With ωB97M-V/SMD//B3LYP-D4 with 12 explicit outer waters, we obtain for the aqueous equilibrium [Hf(OH)2(H2O)6]²⁺ + Cl⁻ + H⁺ ⇌ [HfCl(OH)(H2O)6]²⁺ + H2O (remark: not checked against measurements, and ωB97M-V/SMD's mean absolute error on binding constants is 1.8 log units) a logarithmic equilibrium constant log K at 25 °C of -0.8 and a standard reaction Gibbs energy at 25 °C of 4.6 kJ/mol.
Calculations on the substitution step from [Si(OH)4] + C3H4O4 to [Si(C3H3O4)(OH)3] + H2O in water (ligand, in any protonation state: malonate) with ωB97M-V/SMD//B3LYP-D4 with no outer waters (remark: not checked against measurements, and ωB97M-V/SMD's mean absolute error on binding constants is 8.1 log units) yield a logarithmic equilibrium constant log K at 25 °C of -4.2 and a standard reaction Gibbs energy at 25 °C of 23.9 kJ/mol.
With PBE0-D3(BJ)/SMD//B3LYP-D4 with 12 explicit outer waters, we obtain for the formation of [Sb(NH3)(OH)3] from [Sb(OH)3] and NH3 in aqueous solution (remark: not checked against measurements, and ωB97M-V/SMD's mean absolute error on binding constants is 1.8 log units) a logarithmic equilibrium constant log K at 25 °C of -0.2.
Calculations on the substitution step from [Si(OH)4] + HF to [SiF(OH)3] + H2O in water with ωB97M-V/SMD//B3LYP-D4 with 12 explicit outer waters plus a DLPNO-CCSD(T) correction found without them (remark: not checked against measurements, and ωB97M-V/SMD's mean absolute error on binding constants is 1.8 log units) yield a logarithmic equilibrium constant log K at 25 °C of 2.7.
Calculations on the aqueous equilibrium [WO3(OH)]⁻ + Cl⁻ + H2O + H⁺ ⇌ [WO2Cl(OH)2(H2O)]⁻ with r2SCAN-D4/SMD//B3LYP-D4 with no outer waters and a literature proton hydration energy (remark: not checked against measurements, and ωB97M-V/SMD's mean absolute error on binding constants is 8.1 log units) yield a logarithmic equilibrium constant log K at 25 °C of 7.0.
Calculations on the exchange equilibrium [SnF2(OH)4]^2- + HF <=> [SnF3(OH)3]^2- + H2O in aqueous medium with ωB97M-V/SMD//B3LYP-D4 with 12 explicit outer waters (remark: not checked against measurements, and ωB97M-V/SMD's mean absolute error on binding constants is 1.8 log units) yield a logarithmic equilibrium constant log K at 25 °C of 5.7 and a standard reaction Gibbs energy at 25 °C of -32.6 kJ/mol.
Calculations on the aqueous equilibrium [Sn(OH)4(H2O)2] + C2H4O2 ⇌ [Sn(C2H3O2)(OH)3(H2O)2] + H2O (ligand, in any protonation state: acetate) with ωB97M-V/SMD//B3LYP-D4 with 12 explicit outer waters plus a DLPNO-CCSD(T) correction found without them (remark: not checked against measurements, and ωB97M-V/SMD's mean absolute error on binding constants is 1.8 log units) yield a logarithmic equilibrium constant log K at 25 °C of 3.9.
Calculations on the aqueous equilibrium [B(OH)3] + C2H5NO2 ⇌ [B(C2H4NO2)(OH)2] + H2O (ligand, in any protonation state: glycinate) with ωB97M-V/SMD//B3LYP-D4 with 12 explicit outer waters (remark: not checked against measurements, and ωB97M-V/SMD's mean absolute error on binding constants is 1.8 log units) yield a logarithmic equilibrium constant log K at 25 °C of -2.7 and a standard reaction Gibbs energy at 25 °C of 15.4 kJ/mol.
With r2SCAN-D4/SMD//B3LYP-D4 with 12 explicit outer waters, we obtain for ligand substitution in aqueous medium ([Ti(OH)4(H2O)2] + C6H9NO6 ⇄ [Ti(C6H6NO6)(OH)(H2O)] + 4 H2O) (ligand, in any protonation state: nitrilotriacetate) (remark: not checked against measurements, and ωB97M-V/SMD's mean absolute error on binding constants is 1.8 log units; a structure keeps a stray imaginary mode) a logarithmic equilibrium constant log K at 25 °C of 12.9.
Calculations on the exchange equilibrium [MoO4]^2- + C6H8O7 <=> [MoO2(C6H5O7)(OH)]^2- + H2O in aqueous medium (ligand, in any protonation state: citrate) with ωB97M-V/C-PCM//B3LYP-D4 with no outer waters (remark: not checked against measurements, and ωB97M-V/SMD's mean absolute error on binding constants is 8.1 log units) yield a logarithmic equilibrium constant log K at 25 °C of 20.1.
Calculations on the substitution step from [MoO2(OH)2(H2O)] + C3H6O3 to [MoO2(C3H5O3)(OH)(H2O)] + H2O in water (ligand, in any protonation state: L-lactate) with ωB97M-V/SMD//B3LYP-D4 with 12 explicit outer waters plus a DLPNO-CCSD(T) correction found without them (remark: not checked against measurements, and ωB97M-V/SMD's mean absolute error on binding constants is 1.8 log units) yield a logarithmic equilibrium constant log K at 25 °C of 7.0.
Calculations on the substitution step from [As(OH)3] + H4SiO4 to [As(H3SiO4)(OH)2] + H2O in water (ligand, in any protonation state: silicate) with PBE0-D3(BJ)/SMD//B3LYP-D4 with 12 explicit outer waters (remark: not checked against measurements, and ωB97M-V/SMD's mean absolute error on binding constants is 1.8 log units; a structure keeps a stray imaginary mode) yield a logarithmic equilibrium constant log K at 25 °C of 0.5.
Calculations on the aqueous equilibrium [MoO3(OH)]⁻ + C3H4O4 ⇌ [MoO2(C3H2O4)(OH)(H2O)]⁻ (ligand, in any protonation state: malonate) with DLPNO-CCSD(T)/CBS//B3LYP-D4 plus ωB97M-V/SMD solvation with no outer waters (remark: not checked against measurements, and ωB97M-V/SMD's mean absolute error on binding constants is 8.1 log units) yield a logarithmic equilibrium constant log K at 25 °C of 0.9.
With ωB97M-V/SMD//B3LYP-D4 with no outer waters, we obtain for the reaction [MoO3(OH)]⁻ + C6H6O ⇌ [MoO3(C6H5O)]⁻ + H2O in aqueous solution (ligand, in any protonation state: phenolate) (remark: not checked against measurements, and ωB97M-V/SMD's mean absolute error on binding constants is 8.1 log units) a logarithmic equilibrium constant log K at 25 °C of -2.4 and a standard reaction Gibbs energy at 25 °C of 13.6 kJ/mol.
With DLPNO-CCSD(T)/CBS//B3LYP-D4 plus ωB97M-V/SMD solvation with no outer waters, we obtain for the reaction [VOF3(OH)(H2O)]⁻ + HF ⇌ [VOF4(H2O)]⁻ + H2O in aqueous solution (remark: not checked against measurements, and ωB97M-V/SMD's mean absolute error on binding constants is 8.1 log units) a logarithmic equilibrium constant log K at 25 °C of 6.3.
Calculations on the aqueous equilibrium [Ti(OH)4(H2O)2] + HSO3⁻ + H⁺ ⇌ [Ti(SO3)(OH)2(H2O)2] + 2 H2O (ligand, in any protonation state: sulfite) with ωB97M-V/SMD//B3LYP-D4 with no outer waters and a literature proton hydration energy (remark: not checked against measurements, and ωB97M-V/SMD's mean absolute error on binding constants is 8.1 log units) yield a logarithmic equilibrium constant log K at 25 °C of 8.7 and a standard reaction Gibbs energy at 25 °C of -49.4 kJ/mol.
Calculations on the aqueous equilibrium [Hf(OH)6]²⁻ + HF ⇌ [HfF(OH)5]²⁻ + H2O with ωB97M-V/C-PCM//B3LYP-D4 with no outer waters (remark: not checked against measurements, and ωB97M-V/SMD's mean absolute error on binding constants is 8.1 log units) yield a logarithmic equilibrium constant log K at 25 °C of 14.7.
Calculations on the substitution step from [TaO(OH)3(H2O)2] + H3PO4 to [Ta(HPO4)(OH)3(H2O)2] + H2O in water (ligand, in any protonation state: phosphate) with ωB97M-V/SMD//B3LYP-D4 with 12 explicit outer waters plus a DLPNO-CCSD(T) correction found without them (remark: not checked against measurements, and ωB97M-V/SMD's mean absolute error on binding constants is 1.8 log units) yield a logarithmic equilibrium constant log K at 25 °C of 1.7.
Calculations on the aqueous equilibrium [HfF3(OH)3]²⁻ + HF ⇌ [HfF4(OH)2]²⁻ + H2O with ωB97M-V/SMD//B3LYP-D4 with 12 explicit outer waters plus a DLPNO-CCSD(T) correction found without them (remark: not checked against measurements, and ωB97M-V/SMD's mean absolute error on binding constants is 1.8 log units) yield a logarithmic equilibrium constant log K at 25 °C of 9.6.
Calculations on the aqueous equilibrium [WO(OH)3(H2O)2] + Cl⁻ + H⁺ ⇌ [WOCl(OH)2(H2O)2] + H2O with r2SCAN-D4/SMD//B3LYP-D4 with 12 explicit outer waters (remark: not checked against measurements, and ωB97M-V/SMD's mean absolute error on binding constants is 1.8 log units) yield a logarithmic equilibrium constant log K at 25 °C of -1.6.
Calculations on Hf(OH)4(H2O)2(aq) + H⁺ + HCO3⁻ = Hf(CO3)(OH)2(H2O)3(aq) + H2O (ligand, in any protonation state: carbonate) with LC-ωPBE-D3(BJ)/SMD//B3LYP-D4 with no outer waters and a literature proton hydration energy (remark: not checked against measurements, and ωB97M-V/SMD's mean absolute error on binding constants is 8.1 log units) yield a logarithmic equilibrium constant log K at 25 °C of 11.6.
With r2SCAN-D4/SMD//B3LYP-D4 with no outer waters and a literature proton hydration energy, we obtain for the aqueous equilibrium [TeCl(OH)3(H2O)2] + Cl⁻ + H⁺ ⇌ [TeCl2(OH)2(H2O)] + 2 H2O (remark: not checked against measurements, and ωB97M-V/SMD's mean absolute error on binding constants is 8.1 log units) a logarithmic equilibrium constant log K at 25 °C of 8.0.
With ωB97M-V/SMD//B3LYP-D4 with 12 explicit outer waters, we obtain for ligand substitution in aqueous medium ([Ti(OH)4(H2O)2] + C2H6O2 ⇄ [Ti(C2H5O2)(OH)3] + 3 H2O) (ligand, in any protonation state: ethylene glycol) (remark: not checked against measurements, and ωB97M-V/SMD's mean absolute error on binding constants is 1.8 log units) a logarithmic equilibrium constant log K at 25 °C of 2.8 and a standard reaction Gibbs energy at 25 °C of -15.8 kJ/mol.
Calculations on ligand substitution in aqueous medium ([Zr(OH)4(H2O)2] + C10H16N2O8 ⇄ [Zr(C10H12N2O8)(H2O)2] + 4 H2O) (ligand, in any protonation state: ethylenediaminetetraacetate) with PBE0-D3(BJ)/SMD//B3LYP-D4 with no outer waters (remark: not checked against measurements, and ωB97M-V/SMD's mean absolute error on binding constants is 8.1 log units) yield a logarithmic equilibrium constant log K at 25 °C of 34.9.
With r2SCAN-D4/SMD//B3LYP-D4 with no outer waters, we obtain for the reaction [NbOF2(OH)2(H2O)]⁻ + HF ⇌ [NbOF3(OH)(H2O)]⁻ + H2O in aqueous solution (remark: not checked against measurements, and ωB97M-V/SMD's mean absolute error on binding constants is 8.1 log units) a logarithmic equilibrium constant log K at 25 °C of 11.2.
Calculations on the aqueous equilibrium [GeCl3(OH)2]⁻ + Cl⁻ + H⁺ ⇌ [GeCl4(OH)(H2O)]⁻ with r2SCAN-D4/SMD//B3LYP-D4 with no outer waters and a literature proton hydration energy (remark: not checked against measurements, and ωB97M-V/SMD's mean absolute error on binding constants is 8.1 log units) yield a logarithmic equilibrium constant log K at 25 °C of -0.8.
With r2SCAN-D4/SMD//B3LYP-D4 with no outer waters, we obtain for the formation of [TeF(OH)3(H2O)] from [TeO(OH)2(H2O)] and HF in aqueous solution (remark: not checked against measurements, and ωB97M-V/SMD's mean absolute error on binding constants is 8.1 log units) a logarithmic equilibrium constant log K at 25 °C of 7.3.
With ωB97M-V/C-PCM//B3LYP-D4 with no outer waters, we obtain for the aqueous equilibrium [B(OH)3] + C6H8O7 ⇌ [B(C6H6O7)(OH)(H2O)] + H2O (ligand, in any protonation state: citrate) (remark: not checked against measurements, and ωB97M-V/SMD's mean absolute error on binding constants is 8.1 log units) a logarithmic equilibrium constant log K at 25 °C of -4.0.
With DLPNO-CCSD(T)/CBS//B3LYP-D4 plus ωB97M-V/SMD solvation with no outer waters, we obtain for the substitution step from [NbOF3(H2O)2] + HF to [NbF4(OH)(H2O)] + H2O in water (remark: not checked against measurements, and ωB97M-V/SMD's mean absolute error on binding constants is 8.1 log units) a logarithmic equilibrium constant log K at 25 °C of -3.2.
Calculations on the aqueous equilibrium [WO4]²⁻ + C6H8O7 ⇌ [WO2(C6H5O7)(OH)]²⁻ + H2O (ligand, in any protonation state: citrate) with ωB97M-V/SMD//B3LYP-D4 with no outer waters (remark: not checked against measurements, and ωB97M-V/SMD's mean absolute error on binding constants is 8.1 log units) yield a logarithmic equilibrium constant log K at 25 °C of 18.0 and a standard reaction Gibbs energy at 25 °C of -102.7 kJ/mol.
With ωB97M-V/SMD//B3LYP-D4 with 12 explicit outer waters, we obtain for complex formation in water (C6H6O2 + [Ge(OH)6]²⁻ → [Ge(C6H4O2)(OH)4]²⁻ + 2 H2O) (ligand, in any protonation state: catecholate) (remark: not checked against measurements, and ωB97M-V/SMD's mean absolute error on binding constants is 1.8 log units) a logarithmic equilibrium constant log K at 25 °C of 9.9 and a standard reaction Gibbs energy at 25 °C of -56.4 kJ/mol.
Calculations on the reaction [TaF(OH)5]⁻ + HF ⇌ [TaF2(OH)4]⁻ + H2O in aqueous solution with ωB97M-V/SMD//B3LYP-D4 with 12 explicit outer waters plus a DLPNO-CCSD(T) correction found without them (remark: not checked against measurements, and ωB97M-V/SMD's mean absolute error on binding constants is 1.8 log units) yield a logarithmic equilibrium constant log K at 25 °C of 6.3.